DFT results

An O atom (of a hydroxyl; neighbours Ga at 2.02 Å (which has 6 O), In at 2.23 Å (5 O), In at 2.48 Å (5 O); H at 0.981 Å; 0.98 Å from the defect) at interstitial H (charge +1; as a hydroxyl; nearest metals In at 2.3 Å, Ga at 2.4 Å, In at 2.5 Å, Ga at 2.6 Å and Ga at 2.9 Å) in amorphous InGaZnO4 was studied in HSE06 on r2SCAN geometries (remark: such values missed their lab check; a learned potential made the glass), where its quadrupole coupling C_Q of ¹⁷O equals -4.78 MHz and its field-gradient asymmetry η equals 0.28.